Computed values

Crystal, Space group, System, Functional, Result
Ag2ZnTiS2Te2, #42, -, PBEsol, density of states within about 0.2 eV of the Fermi level 0.126 states/eV per atom
Ti2Pd2Ni2InAl, #115, -, LDA, density of states within about 0.2 eV of the Fermi level 0.800 states/eV per atom
LaPt2Cd2, #139, on the lattice of LaPt2Sn2, rev-vdW-DF2, density of states within about 0.2 eV of the Fermi level 0.657 states/eV per atom
PtAu3, #25, -, r2SCAN+SOC, density of states within about 0.2 eV of the Fermi level 0.425 states/eV per atom; mean Fermi velocity 7.148 10⁵ m/s